Within WC, Co6NbTa in P-6m2 is found to have an average DOS within approximately ±0.2 eV of the Fermi level of 0.921 states/eV per atom.
Within DFT-PBE, BST 50/50 in Pm is found to have a CBM effective mass of 0.77 mₑ.
AlGa4In3As8 in Pm was studied in PET-OMat-S (machine-learned potential) (remark: without LO-TO splitting), where its highest Γ-point phonon frequency equals 330 cm⁻¹.
Within DFT-PBEsol, Ga6AlAs7 in R3m (+3% uniaxial strain along [1-100]) is found to have a direction-averaged hole mass mh (harmonic mean) of 0.062 mₑ, a strain energy per atom of 6.762 meV atom⁻¹ and a stress along the uniaxial loading direction (positive for tension) of 3.254 GPa.